compound & symmetry & functional & result \\
\hline
Zr2Co3Si & P63/mmc & r2SCAN & occupation n_4d per Zr atom 3.2; Zr 4d-band center vs. EF (occupied states) -2.55 eV; occupation n_3d per Co atom 7.9; Co 3d-band center vs. EF (occupied states) -1.81 eV; occupation n_3p per Si atom 3.1; Si 3p-band center vs. EF (occupied states) -3.97 eV \\
LiGeTaO5 & P21/c & r2SCAN & occupation n_2p per O atom 5.0; mean energy of the filled oxygen 2p states measured from the valence band edge -2.26 eV \\
Ba4AgIn2 & I4/mmm & r2SCAN & occupation n_5p per Ba atom 6.0; Ba 5p-band center vs. EF (occupied states) -14.29 eV; occupation n_4d per Ag atom 9.9; Ag 4d-band center vs. EF (occupied states) -4.60 eV; occupation n_5s per In atom 1.7; In 5s-band center vs. EF (occupied states) -4.96 eV \\
Rb3Cm(PO4)2 & P-3m1 & r2SCAN & occupation n_3p per P atom 1.1; mean energy of the filled phosphorus 3p states measured from the valence band edge -5.12 eV; occupation n_2p per O atom 5.0; mean energy of the filled oxygen 2p states measured from the valence band edge -2.86 eV \\
HfIrPdIn & F-43m & r2SCAN & occupation n_5d per Hf atom 2.9; Hf 5d-band center vs. EF (occupied states) -3.30 eV; occupation n_5d per Ir atom 8.1; Ir 5d-band center vs. EF (occupied states) -2.98 eV; occupation n_4d per Pd atom 9.3; Pd 4d-band center vs. EF (occupied states) -3.80 eV \\
Ti3CuC & Pm-3m & r2SCAN & occupation n_3d per Ti atom 2.8; Ti 3d-band center vs. EF (occupied states) -1.88 eV; occupation n_3d per Cu atom 9.6; Cu 3d-band center vs. EF (occupied states) -2.83 eV; occupation n_2p per C atom 3.5; C 2p-band center vs. EF (occupied states) -3.66 eV \\
SrMgAu2Si & I-4m2 & r2SCAN & occupation n_5d per Au atom 9.7; Au 5d-band center vs. EF (occupied states) -5.17 eV; occupation n_3p per Si atom 3.6; Si 3p-band center vs. EF (occupied states) -3.05 eV \\
MnPt3Zn2 & P4/mmm & r2SCAN & occupation n_3d per Mn atom 5.5; Mn 3d-band center vs. EF (occupied states) -3.35 eV; occupation n_5d per Pt atom 9.3; Pt 5d-band center vs. EF (occupied states) -3.53 eV; occupation n_3d per Zn atom 10; Zn 3d-band center vs. EF (occupied states) -7.48 eV \\